Computed values

1. YPd5Al2 in I4/mmm, dilute Si solute: r2SCAN (remark: it replaces Al; with a chemical potential of -1.57 eV for the replaced atom) E_sol relative to the pure solute element -0.81 eV
2. Ba2ZnAs2 in Ibam, No. 72, (011) slab, outermost layer As, subsurface Ba: r2SCAN+rVV10 isotropic surface stress f (tensile positive) 0.9 N/m
3. ZnMgPN3 in Cmc2_1, No. 36, chemically disordered alloy: r2SCAN ΔEf -0.83 eV/atom
4. LaCuOS in P4/nmm, No. 129, Zr substitutional on La, optimal growth conditions for forming the defect: r2SCAN with HSE06 band edges formation energy E_f of the defect with charge +1 for a Fermi level at the top of the valence band -0.01 eV, formation energy E_f of the defect with charge 0 for a Fermi level at the top of the valence band 1.60 eV, formation energy E_f of the defect with charge -1 for a Fermi level at the top of the valence band 3.59 eV